a shorted capacitor of wurtzite Al0.67Sc0.33N (0001) between Mo(110) electrodes, 8 cation planes thick, ordered alloy with zigzag chains of the rarer cation, bcc Mo strained to fit the film, single domain, with Ti in place of the metal of the electrode's first plane at its top interface, polarized away from the top interface | r²SCAN+rVV10 (remark: not checked against measurements) | out-of-plane electric field in the film (negative if it opposes the polarization) 5.6 MV/cm
tetragonal BaTiO3 (001) (space group P4mm) grown on SrO-terminated SrRuO3(001) and capped by SrO-terminated SrMoO3(001), in short circuit, 17 cation planes thick, ending in TiO2, cubic perovskite SrRuO3 and cubic perovskite SrMoO3 strained to fit the film, abrupt single-domain model, polarized away from the top interface, reached by spontaneous reversal from the opposite polarity | TASK on r²SCAN+rVV10 geometries (remark: not checked against measurements; sensitive to the k-mesh; sensitive to spin; a band edge is near the Fermi level in r2SCAN+rVV10, so carriers may spill into the film) | out-of-plane electric field in the film (negative if it opposes the polarization) -0.7 MV/cm